First-principles data

- K2NaNbO8 (I-42m): r2SCAN meta-GGA hole effective mass (harmonic mean over directions) 3.404 m_0
- GaAlB2N4 (Amm2): mBJ hole effective mass (harmonic mean over directions) 0.722 m_0